DFT results

crystal & space group & system & functional & remark & result \\
\hline
(001) BiAgSr surface & P4/nmm, tetragonal & thickness t = 15.0 Å & TASK & - & electron affinity 1.44 eV \\
FePtO₂ & - & (112̄0) slab, thickness ≈ 8 Å, indices referred to the ordered cell, Cr substituted for the outermost Fe & BEEF-vdW & - & net spin moment 0.36 μB/atom \\
(101) W₄VNb₅ surface & P4/mmm, tetragonal & thickness t = 6.3 Å & HISS & doubtful: it includes the strain energy of another functional's geometry & surface formation energy 3.50 J/m² \\
SrHfP2 & R3m & (11-20) surface, 7.6 Å film & DFT (PBEsol) & - & surface formation energy 1.02 J/m² \\